DFT results

We ran HSE06 ΔSCF on r2SCAN+rVV10 geometries on a surface O atom (bonded to 3 Hf, and to Ge of the adsorbate; 1.3 Å below the adsorbate-free surface's top heavy atom) beside reacted GeCl4 (split into Cl3Ge (on Hf and O) and Cl (on Hf)) on hydroxylated ($\bar{1}$11) surface of monoclinic HfO$_2$ with 2.3 terminal and 2.3 bridging OH groups per nm² (at a coverage of 0.76/nm²) (remark: its lab check passed, but had no case like this; other products may be lower) and found that its O 1s binding energy (referenced to the vacuum level of the adsorbate-free surface, calibrated to one measured line) is 535.12 eV and its O 1s relative binding energy (substrate line set to zero) is -0.08 eV. We ran LAK on r2SCAN geometries on an H atom (of a hydroxyl; nearest O at 0.996 and 1.68 Å; its O has Ga at 1.93 Å (which has 4 O), In at 2.15 Å (5 O), In at 2.52 Å (6 O)) at an O vacancy holding two H (charge +2; as one H on metal and a hydroxyl; the missing O was bonded to 3 In and 1 Ga; nearest metals In at 2.1 Å, In at 2.2 Å, Ga at 2.4 Å, In at 2.4 Å and Ga at 3.7 Å) in amorphous multicomponent oxide with In, Ga and Zn cations in a mole ratio of 3:2:1 (remark: such values missed their lab check, which had only other elements; a learned potential made the glass) and found that its ²H quadrupole coupling constant C_Q is 0.197 MHz and its quadrupole asymmetry parameter η is 0.05. We ran r²SCAN on antisite phosphorus on the indium sublattice complexed with a substitutional tin impurity at the indium site in indium(III) phosphide (lowest-energy structure taken separately for each charge) (remark: the pair may not be bound) and found that its (3+/2+) CTL above the VBM is 0.25 eV, its pressure coefficient of the (+3/+2) charge transition level with respect to the valence band edge is 7 meV/GPa and its pressure coefficient of the depth of the (+3/+2) charge transition level below the conduction band edge is 79 meV/GPa. When an ordered monolayer of the phosphonic acid C8H19O3P (R-PO(OH)2 → RPO3H* + H*, R = octyl, H* on a surface anion) on bare tetragonal SrTiO3(001), TiO2-ended (4.95 molecules per nm², 3 per cell) is calculated with rev-vdW-DF2 (remark: not checked against measurements; a proton has passed between the heads, so the equation gives their average form), the energy of reaction per attached molecule starting from the unfunctionalised substrate and the gas (negative if downhill) is -3.04 eV and the grafting energy per unit area from the vapour onto the ungrafted surface (negative = favourable) is -15.1 eV/nm². We ran r²SCAN on Na migration by the vacancy mechanism in Pd2Si (P-62m) (on Pd's site, paired with a vacancy of Pd) (remark: not checked against measurements) and found that its solute–vacancy binding enthalpy at 0 K (positive when the pair is bound) is 0.05 eV. We ran TASK on Ga_Si near the Si$_3$N$_4$/GaN heterointerface on the polar faces (5.0 Å into the amorphous Si3N4 from interface 2, the N face, (000-1), of GaN against Si3N4, at a site bonded to 4 N) (remark: one site in one model; involves a charge at which the stack's own anions bond to each other; the same calculation in HSE06 missed its lab check) and found that its effective electron correlation energy, U_eff, of the defect in charge state 0 is 0.81 eV. We ran r2SCAN+rVV10//rev-vdW-DF2 on the loss of one H atom from adsorbed CHCHCHCHCH to the Rh(100) surface, leaving CHCHCCHCH* and H* (remark: the same calculation in rev-vdW-DF2 missed its lab check) and found that its E$_{TS}$ − E$_{IS}$, with the adsorbed reactant as initial state is 0.14 eV. When the reaction Cu(acac)2* + H* → Cu(acac)* + Hacac* on Al/Cu-terminated η2-CuAl(001) (axes b < c < a) (Hacac: acetylacetone (enol), acac: acetylacetonate) is calculated with harmonic transition-state theory on rev-vdW-DF2 (remark: this method missed its lab check on barriers; the path's real top is probably higher; only an estimate, as no saddle converged), the log10 of the forward rate constant in s⁻¹ at 200 °C, per site at unit coverages is -3.3, the log10 of the forward rate constant in s⁻¹ at 300 °C, per site at unit coverages is -0.6, the log10 of the forward rate constant in s⁻¹ at 400 °C, per site at unit coverages is 1.4 and the log₁₀(k_−1/s⁻¹), reverse step, per site with θ = 1 for each reacting adsorbate, T = 300 °C is -4.0.